Computed values

Within r2SCAN, Nb6 Ni1 Pt1 [Pm-3, cubic] is found to have a volume of 16.8 Å³/atom.